Calculated properties

Formula & Space group & Case & Functional & Remark & Theoretical shear strength normalised by the shear modulus \\
\hline
CdTe & F-43m, cubic & in shear on (110) along [001], other stresses relaxed & r2SCAN & this method missed its lab check & 0.250 \\